Simulation summary

PBE0-D3(BJ)//ωB97X-D3(BJ) run on the gas-phase dissociative ionization e⁻ + RuF2(CO)2 → RuF2(CO)⁺ + CO + 2 e⁻ (remark: not checked against measurements; a ground state's spin is unsure) finished: thermochemical threshold energy at 0 K = 10.74 eV
r2SCAN-D4//ωB97X-D3(BJ) run on gas-phase dissociative electron attachment e⁻ + MoO2Cl(OEt) → MoO2Cl⁻ + OEt (remark: not checked against measurements; a ground state's spin is unsure; a structure keeps a stray imaginary mode) finished: thermochemical threshold energy at 0 K = 1.86 eV
r2SCAN-D4//ωB97X-D3(BJ) run on the gas-phase dissociative electron attachment e⁻ + SbBr2 → SbBr⁻ + Br (remark: not checked against measurements) finished: thermochemical threshold energy at 0 K = 1.24 eV
PBE0-D3(BJ)//ωB97X-D3(BJ) run on Cl⁺ fragment ion production via e⁻ + FeCl₂(CO)₄ → FeCl(CO)₄ + Cl⁺ + 2e⁻ in the gas phase (remark: not checked against measurements; the double hybrid and the other functionals disagree) finished: thermochemical threshold energy at 0 K = 15.37 eV
PBE0-D3(BJ)//ωB97X-D3(BJ) run on gas-phase EI fragmentation GeHI₃ + e⁻ → [GeI₃]⁺ + H + 2e⁻ (remark: not checked against measurements) finished: thermochemical threshold energy at 0 K = 10.43 eV
PBE0-D3(BJ)//ωB97X-D3(BJ) run on gas-phase dissociative ionization e⁻ + SiH3CH2SiH2Me → SiH3CH2SiH2⁺ (rearranged) + CH3 + 2 e⁻, parent molecule: 1,3-disilabutane (remark: not checked against measurements) finished: thermochemical threshold energy at 0 K = 10.29 eV
PBE0-D3(BJ)//ωB97X-D3(BJ) run on gas-phase dissociative ionization e⁻ + InCl2(NEtMe) → InCl(NEtMe)⁺ (rearranged) + Cl + 2 e⁻ (remark: not checked against measurements) finished: thermochemical threshold energy at 0 K = 10.66 eV
ωB97M-V//ωB97X-D3(BJ) run on F⁺ fragment ion production via e⁻ + GaHF₂ → GaHF + F⁺ + 2e⁻ in the gas phase (remark: not checked against measurements) finished: thermochemical threshold energy at 0 K = 22.84 eV
CCSD(T)//ωB97X-D3(BJ) run on H⁺ fragment ion production via e⁻ + HCHO → HCO + H⁺ + 2e⁻ in the gas phase (remark: not checked against measurements) finished: thermochemical threshold energy at 0 K = 17.33 eV
CCSD(T)//ωB97X-D3(BJ) run on the gas-phase dissociative electron attachment e⁻ + MgCl(SMe) → Mg(SMe)⁻ + Cl (remark: not checked against measurements) finished: thermochemical threshold energy at 0 K = 3.34 eV
B2GP-PLYP-D3(BJ)//ωB97X-D3(BJ) run on the gas-phase ion-pair formation e⁻ + Ta(OEt)4 → Ta(OEt)3⁺ + OEt⁻ + e⁻ (remark: not checked against measurements) finished: thermochemical threshold energy at 0 K = 7.71 eV
PBE0-D3(BJ)//ωB97X-D3(BJ) run on gas-phase dissociative electron attachment e⁻ + MoCp2Cl → MoCpCl⁻ + Cp (remark: not checked against measurements) finished: thermochemical threshold energy at 0 K = 2.75 eV
PBE0-D3(BJ)//ωB97X-D3(BJ) run on gas-phase ion-pair formation e⁻ + PO(OMe) → PO⁻ + OCH3⁺ (rearranged) + e⁻ (remark: not checked against measurements) finished: thermochemical threshold energy at 0 K = 10.27 eV
r2SCAN-D4//ωB97X-D3(BJ) run on gas-phase dissociative electron attachment e⁻ + SiH2(tBu) → SiH2 + tBu⁻ (remark: not checked against measurements) finished: thermochemical threshold energy at 0 K = 2.65 eV
ωB97M-V//ωB97X-D3(BJ) run on gas-phase dissociative ionization e⁻ + ZnMe2(NMe3) → ZnMe(NMe3) + CH3⁺ + 2 e⁻ (remark: not checked against measurements) finished: thermochemical threshold energy at 0 K = 12.95 eV
PBE0-D3(BJ)//ωB97X-D3(BJ) run on gas-phase dissociative ionization e⁻ + ZnCpCl → ZnCp + Cl⁺ + 2 e⁻ (remark: not checked against measurements) finished: thermochemical threshold energy at 0 K = 17.29 eV
PBE0-D3(BJ)//ωB97X-D3(BJ) run on electron-impact polar dissociation of Ag(PH₃) gas to Ag⁻ + PH₃⁺ (remark: not checked against measurements) finished: thermochemical threshold energy at 0 K = 8.82 eV
B2GP-PLYP-D3(BJ)//ωB97X-D3(BJ) run on gas-phase dissociative electron attachment e⁻ + GeMe3(NSi2H6) → GeMe3 + NSi2H6⁻ (remark: not checked against measurements) finished: thermochemical threshold energy at 0 K = 1.36 eV
r2SCAN-D4//ωB97X-D3(BJ) run on gas-phase dissociative electron attachment e⁻ + SiMe3(iBu) → SiMe3⁻ + iBu (remark: not checked against measurements) finished: thermochemical threshold energy at 0 K = 2.75 eV
r2SCAN-D4//ωB97X-D3(BJ) run on gas-phase dissociative ionization e⁻ + BCl2(OSiMe3) → BCl2⁺ + OSiMe3 + 2 e⁻ (remark: not checked against measurements) finished: thermochemical threshold energy at 0 K = 13.62 eV
r2SCAN-D4//ωB97X-D3(BJ) run on gas-phase ion-pair formation e⁻ + TiCpBr → TiCp⁺ + Br⁻ + e⁻ (remark: not checked against measurements) finished: thermochemical threshold energy at 0 K = 7.13 eV
PBE0-D3(BJ)//ωB97X-D3(BJ) run on gas-phase EI fragmentation TaF₄(NCO) + e⁻ → [TaF₃(NCO)]⁺ + F + 2e⁻ (remark: not checked against measurements) finished: thermochemical threshold energy at 0 K = 12.96 eV
CCSD(T)//ωB97X-D3(BJ) run on the gas-phase ion-pair formation e⁻ + SiH2(NCMe) → SiH(NCMe)⁺ + H⁻ + e⁻, NCMe: acetonitrile (remark: not checked against measurements) finished: thermochemical threshold energy at 0 K = 8.61 eV
ωB97M-V//ωB97X-D3(BJ) run on gas-phase dissociative electron attachment e⁻ + GeCl4(PMe3) → GeCl3(PMe3) + Cl⁻ (remark: not checked against measurements) finished: thermochemical threshold energy at 0 K = -0.37 eV
ωB97M-V//ωB97X-D3(BJ) run on F⁺ fragment ion production via e⁻ + IrF₃ → IrF₂ + F⁺ + 2e⁻ in the gas phase (remark: not checked against measurements) finished: thermochemical threshold energy at 0 K = 20.42 eV
r2SCAN-D4//ωB97X-D3(BJ) run on gas-phase ion-pair formation e⁻ + InMe2(OH) → InMe(OH)⁺ + CH3⁻ + e⁻ (remark: not checked against measurements) finished: thermochemical threshold energy at 0 K = 9.22 eV
B2GP-PLYP-D3(BJ)//ωB97X-D3(BJ) run on gas-phase EI fragmentation MnH(CO) + e⁻ → [Mn(CO)]⁺ + H + 2e⁻ (remark: not checked against measurements; spin-contaminated) finished: thermochemical threshold energy at 0 K = 8.71 eV
B2GP-PLYP-D3(BJ)//ωB97X-D3(BJ) run on gas-phase dissociative ionization e⁻ + SiH2(nPr) → SiH(nPr) + H⁺ + 2 e⁻ (remark: not checked against measurements) finished: thermochemical threshold energy at 0 K = 16.44 eV
CCSD(T)//ωB97X-D3(BJ) run on the gas-phase dissociative electron attachment e⁻ + TaFCl → TaF⁻ + Cl (remark: not checked against measurements; a ground state's spin is unsure) finished: thermochemical threshold energy at 0 K = 4.28 eV
PBE0-D3(BJ)//ωB97X-D3(BJ) run on gas-phase EI fragmentation AlOF₂ + e⁻ → [AlOF]⁺ + F + 2e⁻ (remark: not checked against measurements) finished: thermochemical threshold energy at 0 K = 15.11 eV
CCSD(T)//ωB97X-D3(BJ) run on dissociative electron attachment to gas-phase IrO₄ yielding IrO₃⁻ + O (remark: not checked against measurements; a large triples correction) finished: thermochemical threshold energy at 0 K = -0.57 eV
CCSD(T)//ωB97X-D3(BJ) run on gas-phase dipolar dissociation e⁻ + H₂S₂ → SH⁺ + SH⁻ + e⁻, parent molecule: disulfane (remark: not checked against measurements) finished: thermochemical threshold energy at 0 K = 10.71 eV